Task: estimate the LC-ωPBE-D3(BJ)/SMD//B3LYP-D4 result for the aqueous cleavage of the Al-O bond of Al(OH)2(H2O)-OSi(OH)3 (a cluster model of a silicate of Al) by oxalic acid (microsolvated by 3 extra waters, 1 mol/L etchant, metal binds the entering ligand first) (remark: this method missed its lab check; includes the metal's uptake of water; the metal may hold too few waters; forms with a further bridge, which can be much lower, were left out).
Answer: Gibbs energy of the reactant complex relative to the separated reactants (25 °C) -34.8 kJ/mol and Gibbs energy of the first transition state relative to the separated reactants (Al-O forms, 25 °C) 4.5 kJ/mol

Q: What does LC-ωPBE-D3(BJ)/SMD//B3LYP-D4 give for acid-promoted Si-C bond cleavage of SiF3-C2H5 by H3O⁺ in aqueous solution, a cluster model for as-deposited and plasma-treated low-k dielectrics (3 extra explicit H2O, [etchant] = 1 M, associative pathway) (remark: this method missed its lab check; probably too high, as the hydronium must stay beside the bond)?
A: The Gibbs energy of the reactant complex relative to the separated reactants (25 °C) is 37.6 kJ/mol, the Gibbs energy of the intermediate relative to the separated reactants (adduct, 25 °C) is 69.8 kJ/mol, the Gibbs energy of the second transition state relative to the separated reactants (Si-O forms, Si-C breaks and 3 H transfers, 25 °C) is 179.7 kJ/mol and the Gibbs energy of the product complex relative to the separated reactants (25 °C) is -25.7 kJ/mol.

Task: estimate the LC-ωPBE-D3(BJ)/SMD//B3LYP-D4 result for the aqueous cleavage of the Ge-Ge bond of Ge(OGeH3)(GeH3)2-GeH3 (a cluster model of germanium under its native oxide) by HF (with 3 extra water molecules treated explicitly, 1 mol L⁻¹ etchant, direct pathway involving no adduct) (remark: this method missed its lab check).
Answer: Gibbs energy of the reactant complex relative to the separated reactants (25 °C) 13.5 kJ/mol, Gibbs energy of the first transition state relative to the separated reactants (Ge-F forms, Ge-Ge breaks and H transfer, 25 °C) 155.7 kJ/mol, Gibbs energy of the intermediate relative to the separated reactants (with the bond broken and a new group on the center, 25 °C) 136.2 kJ/mol and Gibbs energy of the product complex relative to the separated reactants (25 °C) 7.6 kJ/mol

Q: What does r2SCAN-D4/SMD//B3LYP-D4 give for Si–N bond cleavage by aqueous OH⁻ in the silicon nitride cluster model Si(NH2)2F-NHSiH3 (6 extra explicit H2O, [etchant] = 1 M, associative pathway) (remark: this method missed its lab check)?
A: The Gibbs energy of the reactant complex relative to the separated reactants (25 °C) is 22.3 kJ/mol, the Gibbs energy of the first transition state relative to the separated reactants (Si-O forms and H transfer, 25 °C) is 40.9 kJ/mol, the Gibbs energy of the first intermediate relative to the separated reactants (adduct, 25 °C) is -17.6 kJ/mol, the Gibbs energy of the second transition state relative to the separated reactants (H transfer, 25 °C) is 9.6 kJ/mol, the Gibbs energy of the second intermediate relative to the separated reactants (adduct, 25 °C) is 11.0 kJ/mol and the Gibbs energy of the product complex relative to the separated reactants (25 °C) is -55.9 kJ/mol.

Task: estimate the ωB97M-V/SMD//B3LYP-D4 result for the aqueous reaction Si(NH2)2(OH)-NHSiH3 + F⁻ (Si–N cleavage, SiN_x cluster model) (4 extra explicit H2O, [etchant] = 1 M, associative pathway) (remark: this method missed its lab check).
Answer: Gibbs energy of the reactant complex relative to the separated reactants (25 °C) 12.1 kJ/mol, Gibbs energy of the first transition state relative to the separated reactants (Si-F forms, 25 °C) 45.8 kJ/mol, Gibbs energy of the first intermediate relative to the separated reactants (adduct, 25 °C) 27.2 kJ/mol, Gibbs energy of the second transition state relative to the separated reactants (H transfer, 25 °C) 64.7 kJ/mol, Gibbs energy of the second intermediate relative to the separated reactants (adduct, 25 °C) 57.4 kJ/mol and Gibbs energy of the product complex relative to the separated reactants (25 °C) 5.7 kJ/mol

Q: What does PBE0-D3(BJ)/SMD//B3LYP-D4 give for the wet-etch step in which H3PO4 in water breaks the Si-O bond of the SiO2 cluster model SiF3-OSiH3 (6 extra explicit H2O, [etchant] = 1 M, associative pathway) (remark: this method missed its lab check)?
A: The Gibbs energy of the reactant complex relative to the separated reactants (25 °C) is 39.6 kJ/mol, the Gibbs energy of the first transition state relative to the separated reactants (Si-O forms, 25 °C) is 47.4 kJ/mol, the Gibbs energy of the first intermediate relative to the separated reactants (adduct, 25 °C) is 12.2 kJ/mol, the Gibbs energy of the second transition state relative to the separated reactants (Si-O forms, 25 °C) is 30.7 kJ/mol, the Gibbs energy of the second intermediate relative to the separated reactants (adduct, 25 °C) is 10.7 kJ/mol and the Gibbs energy of the third transition state relative to the separated reactants (3 H transfers, 25 °C) is 23.0 kJ/mol.

Q: What does r2SCAN-D4/SMD//B3LYP-D4 give for the aqueous cleavage of the Si-O bond of Si(OH)2-O in the ring Si(OH)2O(SiH2O)4 (a cluster model of SiO2) by H2F3⁻ (3 further explicit waters, etchant at 1 mol/L, associative path) (remark: this method missed its lab check)?
A: The Gibbs energy of the reactant complex relative to the separated reactants (25 °C) is -3.3 kJ/mol, the Gibbs energy of the first transition state relative to the separated reactants (Si-F forms and H transfer, 25 °C) is 29.8 kJ/mol, the Gibbs energy of the intermediate relative to the separated reactants (adduct, 25 °C) is 14.5 kJ/mol, the Gibbs energy of the second transition state relative to the separated reactants (Si-O breaks and 2 H transfers, 25 °C) is 26.9 kJ/mol and the Gibbs energy of the product complex relative to the separated reactants (25 °C) is -10.7 kJ/mol.

Q: What does DLPNO-CCSD(T)/CBS//B3LYP-D4 plus ωB97M-V/SMD solvation give for aqueous-phase scission of the silicon–oxygen bond in Si(OH)2F-OSiH3 (a molecular model for SiO2) by the F⁻ ion (4 extra explicit H2O, [etchant] = 1 M, associative pathway) (remark: this method missed its lab check)?
A: The Gibbs energy of the reactant complex relative to the separated reactants (25 °C) is 5.0 kJ/mol, the Gibbs energy of the first transition state relative to the separated reactants (Si-F forms, 25 °C) is 21.8 kJ/mol, the Gibbs energy of the intermediate relative to the separated reactants (adduct, 25 °C) is 0.0 kJ/mol, the Gibbs energy of the second transition state relative to the separated reactants (Si-O breaks, 25 °C) is 61.9 kJ/mol and the Gibbs energy of the product complex relative to the separated reactants (25 °C) is 24.2 kJ/mol.

Q: What does ωB97M-V/C-PCM//B3LYP-D4 give for Si–O bond cleavage in Si(OH)3-OH by F⁻ in aqueous solution (no further explicit waters, etchant at 1 mol/L, associative path) (remark: this method missed its lab check; with so few waters the separated reactants lie too high, so the etchant seems too reactive)?
A: The Gibbs energy of the reactant complex relative to the separated reactants (25 °C) is -37.2 kJ/mol, the Gibbs energy of the first transition state relative to the separated reactants (Si-F forms, 25 °C) is -22.0 kJ/mol, the Gibbs energy of the intermediate relative to the separated reactants (adduct, 25 °C) is -39.5 kJ/mol, the Gibbs energy of the second transition state relative to the separated reactants (Si-O breaks and H transfer, 25 °C) is 20.7 kJ/mol and the Gibbs energy of the product complex relative to the separated reactants (25 °C) is -30.2 kJ/mol.

Task: estimate the ωB97M-V/SMD//B3LYP-D4 result for the aqueous cleavage of the Si-O bond of Si(OH)3-OTi(OH)3 (a cluster model of a silicate of Ti) by HF (3 further explicit waters, etchant at 1 mol/L, associative path) (remark: this method missed its lab check; includes the metal's uptake of water; the metal may hold too few waters; forms with a further bridge, which can be much lower, were left out).
Answer: Gibbs energy of the reactant complex relative to the separated reactants (25 °C) -10.0 kJ/mol, Gibbs energy of the first transition state relative to the separated reactants (Si-F forms, 25 °C) 27.9 kJ/mol, Gibbs energy of the intermediate relative to the separated reactants (adduct, 25 °C) -2.1 kJ/mol and Gibbs energy of the second transition state relative to the separated reactants (Si-O breaks, 25 °C) 23.0 kJ/mol

Task: estimate the ωB97M-V/SMD//B3LYP-D4 result for the NH3-assisted oxidation by H2O2 in water of the Si-Ge bond in a SiH(GeH3)(OH)-GeH3 cluster representing SiGe (multi-step oxidation pathway, 3 extra explicit waters, 1 mol L⁻¹ pre-associated etchant) (remark: this method missed its lab check).
Answer: Gibbs energy of the reactant complex relative to the separated reactants (25 °C) 20.5 kJ/mol, Gibbs energy of the first transition state relative to the separated reactants (Si-O forms and H transfer, 25 °C) 37.0 kJ/mol, Gibbs energy of the intermediate relative to the separated reactants (adduct, 25 °C) 29.1 kJ/mol, Gibbs energy of the second transition state relative to the separated reactants (Ge-O forms, Si-Ge breaks, O-O breaks and H transfer, 25 °C) 47.1 kJ/mol and Gibbs energy of the product complex relative to the separated reactants (25 °C) -431.9 kJ/mol

Task: estimate the DLPNO-CCSD(T)/CBS//B3LYP-D4 plus ωB97M-V/SMD solvation result for aqueous Ge-Si scission with OH⁻ as the etching species (GeH2(SiH3)-SiH3 cluster for SiGe) (etchant 1 mol dm⁻³, 1 additional explicit solvent water, direct route with no adduct) (remark: this method missed its lab check; with so few waters the separated reactants lie too high, so the etchant seems too reactive).
Answer: Gibbs energy of the reactant complex relative to the separated reactants (25 °C) 28.1 kJ/mol, Gibbs energy of the first transition state relative to the separated reactants (Ge-O forms and Ge-Si breaks, 25 °C) 95.7 kJ/mol, Gibbs energy of the intermediate relative to the separated reactants (with the bond broken and a new group on the center, 25 °C) 83.6 kJ/mol, Gibbs energy of the second transition state relative to the separated reactants (H transfer, 25 °C) 101.8 kJ/mol and Gibbs energy of the product complex relative to the separated reactants (25 °C) 25.5 kJ/mol

Task: estimate the ωB97M-V/C-PCM//B3LYP-D4 result for the aqueous cleavage of the W-O bond of WO2(OH)-OWO2OH (a cluster model of WO3) by H3PO4 (6 further explicit waters, etchant at 1 mol/L, a path on which the metal first binds the new group) (remark: this method missed its lab check; includes the metal's uptake of water; the metal may hold too few waters; forms with a further bridge, which can be much lower, were left out).
Answer: Gibbs energy of the reactant complex relative to the separated reactants (25 °C) -99.1 kJ/mol, Gibbs energy of the first transition state relative to the separated reactants (W-O forms, 25 °C) -66.2 kJ/mol, Gibbs energy of the intermediate relative to the separated reactants (with the bond whole and a new group other than water on the metal, 25 °C) -109.4 kJ/mol and Gibbs energy of the product complex relative to the separated reactants (25 °C) -89.0 kJ/mol

Task: estimate the r2SCAN-D4/SMD//B3LYP-D4 result for the aqueous cleavage of the Ge-O bond of Ge(GeH3)(OH)2-OGeH3 (a cluster model of germanium's native oxide) by acid hydrolysis with H3O⁺ (3 extra explicit H2O, [etchant] = 1 M, associative pathway) (remark: this method missed its lab check; probably too high, as the hydronium must stay beside the bond).
Answer: Gibbs energy of the reactant complex relative to the separated reactants (25 °C) 9.8 kJ/mol, Gibbs energy of the first transition state relative to the separated reactants (Ge-O forms and H transfer, 25 °C) 34.1 kJ/mol, Gibbs energy of the intermediate relative to the separated reactants (adduct, 25 °C) 38.8 kJ/mol, Gibbs energy of the second transition state relative to the separated reactants (Ge-O breaks and H transfer, 25 °C) 36.8 kJ/mol and Gibbs energy of the product complex relative to the separated reactants (25 °C) 24.5 kJ/mol

Q: What does LC-ωPBE-D3(BJ)/SMD//B3LYP-D4 give for Si–N bond cleavage by aqueous HF2⁻ in the silicon nitride cluster model SiF3-N(SiH3)2 (no further explicit waters, etchant at 1 mol/L, associative path) (remark: this method missed its lab check; with so few waters the separated reactants lie too high, so the etchant seems too reactive)?
A: The Gibbs energy of the reactant complex relative to the separated reactants (25 °C) is 29.1 kJ/mol, the Gibbs energy of the first intermediate relative to the separated reactants (adduct, 25 °C) is -24.8 kJ/mol, the Gibbs energy of the second transition state relative to the separated reactants (Si-F forms and H transfer, 25 °C) is 24.2 kJ/mol, the Gibbs energy of the second intermediate relative to the separated reactants (adduct, 25 °C) is -72.8 kJ/mol, the Gibbs energy of the third transition state relative to the separated reactants (Si-N breaks, 25 °C) is -58.4 kJ/mol and the Gibbs energy of the product complex relative to the separated reactants (25 °C) is -70.3 kJ/mol.

Task: estimate the ωB97M-V/C-PCM//B3LYP-D4 result for H2O2/F⁻ oxidation of the Ge-Ge bond in Ge(GeH3)3-GeH3, a cluster model of germanium, in water (one-step oxidation mechanism, with 3 additional explicit waters, etchant as a preformed complex at 1 M) (remark: this method missed its lab check).
Answer: Gibbs energy of the reactant complex relative to the separated reactants (25 °C) 41.9 kJ/mol, Gibbs energy of the transition state relative to the separated reactants (2 Ge-O bonds form, Ge-Ge breaks, O-O breaks and H transfer, 25 °C) 155.7 kJ/mol and Gibbs energy of the product complex relative to the separated reactants (25 °C) -287.6 kJ/mol

Q: What does r2SCAN-D4/SMD//B3LYP-D4 give for the aqueous cleavage of the Si-O bond of SiF-O at a corner of the cube Si8O12, whose other corners bear H (a cluster model of SiO2) by acid hydrolysis with H3O⁺ (3 extra explicit H2O, [etchant] = 1 M, associative pathway) (remark: this method missed its lab check; probably too high, as the hydronium must stay beside the bond)?
A: The Gibbs energy of the reactant complex relative to the separated reactants (25 °C) is 39.9 kJ/mol, the Gibbs energy of the first transition state relative to the separated reactants (Si-O forms, 25 °C) is 102.3 kJ/mol, the Gibbs energy of the intermediate relative to the separated reactants (adduct, 25 °C) is 96.8 kJ/mol, the Gibbs energy of the second transition state relative to the separated reactants (Si-O breaks and 2 H transfers, 25 °C) is 100.0 kJ/mol and the Gibbs energy of the product complex relative to the separated reactants (25 °C) is 39.5 kJ/mol.

Q: What does ωB97M-V/C-PCM//B3LYP-D4 give for the aqueous cleavage of the Si-Si bond of SiH(OH)-SiH2 in the ring SiH(OH)(SiH2)5 (a cluster model of amorphous silicon) by HF (3 extra explicit H2O, [etchant] = 1 M, associative pathway) (remark: this method missed its lab check)?
A: The Gibbs energy of the reactant complex relative to the separated reactants (25 °C) is 23.5 kJ/mol, the Gibbs energy of the first transition state relative to the separated reactants (Si-F forms and 2 H transfers, 25 °C) is 63.1 kJ/mol, the Gibbs energy of the first intermediate relative to the separated reactants (adduct, 25 °C) is 65.4 kJ/mol, the Gibbs energy of the second transition state relative to the separated reactants (Si-Si breaks, 25 °C) is 88.0 kJ/mol, the Gibbs energy of the second intermediate relative to the separated reactants (with the bond broken and a new group on the center, 25 °C) is 72.4 kJ/mol and the Gibbs energy of the third transition state relative to the separated reactants (2 H transfers, 25 °C) is 75.8 kJ/mol.

Task: estimate the PBE0-D3(BJ)/SMD//B3LYP-D4 result for the aqueous cleavage of the Si-O bond of Si(OH)2-O in the ring Si(OH)2O(SiH2O)4 (a cluster model of SiO2) by F⁻ with NH4⁺ (3 further explicit waters, etchant at 1 mol/L, its parts already together, associative path) (remark: this method missed its lab check).
Answer: Gibbs energy of the reactant complex relative to the separated reactants (25 °C) -0.5 kJ/mol, Gibbs energy of the first transition state relative to the separated reactants (Si-F forms, 25 °C) 38.2 kJ/mol, Gibbs energy of the intermediate relative to the separated reactants (adduct, 25 °C) 20.0 kJ/mol, Gibbs energy of the second transition state relative to the separated reactants (Si-O breaks, 25 °C) 58.0 kJ/mol and Gibbs energy of the product complex relative to the separated reactants (25 °C) 21.6 kJ/mol

Q: What does PBE0-D3(BJ)/SMD//B3LYP-D4 give for the aqueous-phase reaction in which HO2⁻ oxidizes the Ge-Ge bond of the germanium model cluster GeH2(GeH3)-GeH3 (one-step oxidation, [etchant] = 1 M, 6 extra explicit H2O) (remark: this method missed its lab check)?
A: The Gibbs energy of the reactant complex relative to the separated reactants (25 °C) is 20.4 kJ/mol, the Gibbs energy of the transition state relative to the separated reactants (2 Ge-O bonds form, Ge-Ge breaks and O-O breaks, 25 °C) is 115.7 kJ/mol and the Gibbs energy of the product complex relative to the separated reactants (25 °C) is -308.5 kJ/mol.

Q: What does ωB97M-V/C-PCM//B3LYP-D4 give for the breaking of the silicon-silicon bond in Si(OH)3-Si(SiH3)3 (a molecular model of silicon) by the HF2⁻ ion in water (3 extra explicit H2O, [etchant] = 1 M, associative pathway) (remark: this method missed its lab check)?
A: The Gibbs energy of the reactant complex relative to the separated reactants (25 °C) is 7.1 kJ/mol, the Gibbs energy of the first transition state relative to the separated reactants (Si-F forms, 25 °C) is 49.0 kJ/mol, the Gibbs energy of the first intermediate relative to the separated reactants (adduct, 25 °C) is 23.8 kJ/mol, the Gibbs energy of the second transition state relative to the separated reactants (Si-Si breaks, 25 °C) is 33.0 kJ/mol, the Gibbs energy of the second intermediate relative to the separated reactants (with the bond broken and a new group on the center, 25 °C) is -2.9 kJ/mol and the Gibbs energy of the third transition state relative to the separated reactants (3 H transfers, 25 °C) is 15.0 kJ/mol.

Q: What does PBE0-D3(BJ)/SMD//B3LYP-D4 give for the aqueous etch step in which the Si-O bond of the Al-silicate cluster Si(OH)3-OAl(OH)2(H2O) is acid-hydrolyzed with H3O⁺ (3 extra explicit H2O, [etchant] = 1 M, associative pathway) (remark: this method missed its lab check; includes the metal's uptake of water; the metal may hold too few waters; forms with a further bridge, which can be much lower, were left out)?
A: The Gibbs energy of the reactant complex relative to the separated reactants (25 °C) is -18.3 kJ/mol, the Gibbs energy of the first intermediate relative to the separated reactants (adduct, 25 °C) is 40.0 kJ/mol, the Gibbs energy of the second transition state relative to the separated reactants (H transfer, 25 °C) is 52.3 kJ/mol, the Gibbs energy of the second intermediate relative to the separated reactants (adduct, 25 °C) is 28.6 kJ/mol and the Gibbs energy of the third transition state relative to the separated reactants (Si-O breaks, 25 °C) is 49.8 kJ/mol.

Task: estimate the r2SCAN-D4/SMD//B3LYP-D4 result for Cd-Te bond breaking by acid hydrolysis (H3O⁺, aqueous) in the Cd(OH)(H2O)2-TeH cluster model of CdTe (3 extra explicit H2O, [etchant] = 1 M, hydrolysis pathway) (remark: this method missed its lab check; a structure keeps a stray imaginary mode; includes the metal's uptake of water; the metal may hold too few waters).
Answer: Gibbs energy of the reactant complex relative to the separated reactants (25 °C) -47.4 kJ/mol, Gibbs energy of the transition state relative to the separated reactants (Cd-O forms and Cd-Te breaks, 25 °C) 4.8 kJ/mol and Gibbs energy of the product complex relative to the separated reactants (25 °C) -7.7 kJ/mol

Task: estimate the r2SCAN-D4/SMD//B3LYP-D4 result for the aqueous cleavage of the Cd-Se bond of Cd(OH)(H2O)2-SeH (a cluster model of CdSe) by OH⁻ (3 further explicit waters, etchant at 1 mol/L, hydrolysis) (remark: this method missed its lab check; includes the metal's uptake of water; the metal may hold too few waters).
Answer: Gibbs energy of the reactant complex relative to the separated reactants (25 °C) -30.3 kJ/mol, Gibbs energy of the transition state relative to the separated reactants (Cd-Se breaks, 25 °C) 31.2 kJ/mol and Gibbs energy of the product complex relative to the separated reactants (25 °C) 19.5 kJ/mol